compound  system  theory  remark  change in work function due to adsorption [eV]  upper end of the adsorbate's harmonic vibrational spectrum [cm-1]
adsorbed Ti(CH₃)Cl₃ on Al-terminated Al₃Ti(110) carrying 17.9 pre-adsorbed Ti per nm²  lateral cell area: 1.4 nm²  rev-vdW-DF2  the surface itself rearranges; the program warned about an electronic state; the layer rearranges into a lower form than its reference; it may split as it lands  0.32  2858